DFT results

## Na-In co-doped wurtzite ZnO with 25% Na and 25% In on the cation sites, stress-free, Zn$_{24}$Na$_{12}$In$_{12}$O$_{48}$ SQS supercell, one configuration, monodomain
r2SCAN+rVV10 results
remark: this method missed its lab check; functionals disagree widely
piezoelectric constant d33,f of a clamped film (along c): 28.22 pm/V

## scandium-doped HfO$_{2}$ in the polar Pca2_1 phase, Sc on 12.5% of cation sites with compensating V_O on 3.12% of O sites, (001) thin film under 0% epitaxial strain, equal biaxial, one Hf$_{28}$Sc$_{4}$O$_{62}$ SQS supercell, single-domain, Cartesian 1 along the longest lattice vector of the polar cell, 3 along +P with fluorite as the zero of polarization
r2SCAN+rVV10 results
remark: not checked against measurements
piezoelectric constant d33,f of a clamped film (along its normal): -2.35 pm/V